First-principles data

HfTiSnSe2S4 [Cm] / GAM / harmonic average of the effective mass of holes over crystal directions 0.486 mₑ